Calculated properties

Formula & Case & Method & Remark & Shortest Ti-Cu distance from the solute [Å] & Shortest Ti-Al distance from the solute [Å] & Shortest Ti-Ti distance from the solute [Å] & Bader charge of the Ti solute [e] & Hirshfeld magnetic moment of the Ti solute [μB] & Voronoi volume of the Ti solute [Å³] \\
\hline
Ti_Cu at the θ-CuAl$_2$(001)/TiN(001) CSL interface with Al termination of the θ-CuAl$_2$ & most favorable segregation site, 1 solute per 0.72 nm², supercell with 1:4 surface cells, rotation angle 0°, in-plane strains in TiN of 0.3% and 0.3% & DFT-r2SCAN & an idealized interface, with no sites tried inside the TiN & 2.47 & 2.56 & 3.35 & 0.61 & 0.00 & 14.1 \\